PBE+U predicts that GdAsO₃ [P2₁/c] has an atomic volume of 14.8 Å^3/atom. revPBE gives ordered Ge₂Sn₀.₅Si₀.₅N₄ [R3m] (ε_biax = -0.5% in the (0001) plane) an atomic volume of 10.6 Å^3/atom. PBEsol predicts that In₃Ga₂AlN₆ [P3m1] (uniaxial [0001] strain of +1%, laterally clamped) has a strain-induced change in total energy of 1.260 meV per atom and an axial stress under uniaxial loading (tensile positive) of 3.225 GPa. PBEsol gives NaBiSe₂ [R3m] a calculated band gap of 1.25 eV.